Simulation summary

| Crystal | Symmetry | Case | Theory | Heat of formation [eV/atom] |
|---|---|---|---|---|
| Cr3CoB2 | Fmm2 | - | DFT (r2SCAN) | -0.19 |
| tetragonal Sr2FeGaAsO3 | P4/nmm, tetragonal | - | DFT-PBEsol | -1.93 |
| trigonal CuC | P-3m1, trigonal | - | r2SCAN+rVV10 | 0.02 |
| monoclinic AgTaSb2Te6 | P2_1/m, monoclinic | - | r2SCAN+rVV10 | -0.10 |
| hexagonal U2ReIr3 | P6_3/mmc, hexagonal | - | DFT (r2SCAN) | -0.51 |
| BeHf2O4 | I4/mmm | - | DFT-PBEsol | -2.47 |
| cubic Co3Ru4Al | Im-3m, cubic | - | DFT (r2SCAN) | -0.01 |
| monoclinic Ca5Zr3Ge7TeO28 | P2/m, monoclinic | - | DFT (r2SCAN) | -2.57 |
| trigonal InAlTeS | P3m1, trigonal | - | optB86b-vdW | -0.42 |
| tetragonal ZnGa2SiS6 | P-4, tetragonal | - | r2SCAN+rVV10 | -0.84 |
| rhombohedral In3C | R-3m, rhombohedral | - | DFT (r2SCAN) | 0.27 |
| hexagonal Zn2FeScO5 | P6_3/mmc, hexagonal | - | r2SCAN+U | -2.29 |
| rhombohedral zirconium(IV) selenide | R-3m, rhombohedral | - | r2SCAN+rVV10 | -1.56 |
| HfBeSi | P63/mmc | - | DFT (r2SCAN) | -0.68 |
| monoclinic TiRuS3 | C2/m, monoclinic | - | r2SCAN+rVV10 | -0.97 |
| monoclinic In2WO5 | P2_1/c, monoclinic | - | DFT (r2SCAN) | -1.91 |
| GeSb2Se6 | P-1 | - | r2SCAN+rVV10 | -0.22 |
| monoclinic Au2RuO3 | Pm, monoclinic | - | DFT (r2SCAN) | -0.59 |
| HoGaBr6 | P21/c | - | r2SCAN+rVV10 | -1.50 |
| SbB3O6 | C2 | no spin | r2SCAN+rVV10 | -2.32 |
| monoclinic Sr5La3Ga2V6O24 | Cm, monoclinic | - | DFT-PBEsol | -2.84 |
| LiPdH3 | Pm-3m | - | DFT (r2SCAN) | -0.30 |
| hexagonal TlFeO2 | P6_3mc, hexagonal | - | DFT (r2SCAN) | -1.33 |
| rhombohedral NaMgScWO6 | R3, rhombohedral | - | DFT (r2SCAN) | -2.81 |
| orthorhombic TiGeRuO6 | Pmn2_1, orthorhombic | - | DFT (r2SCAN) | -2.06 |
| monoclinic La2NiSnS6 | Cc, monoclinic | - | r2SCAN+rVV10 | -1.51 |
| tetragonal Th3Zr2Sb2S | P4/mmm, tetragonal | - | DFT (r2SCAN) | -1.01 |
| rhombohedral Sn3GeTe4 | R3m, rhombohedral | - | r2SCAN+rVV10 | -0.21 |
| antiperovskite Ca3BiN | - | - | DFT (r2SCAN) | -1.22 |
| AgAu(OH)2 | P1 | - | r2SCAN+rVV10 | -0.57 |
| tetragonal CoMnFeCrN4 | I-4, tetragonal | - | DFT (r2SCAN) | -0.34 |
| monoclinic FeRhO2(SO4) | Pm, monoclinic | - | r2SCAN+U+rVV10 | -1.40 |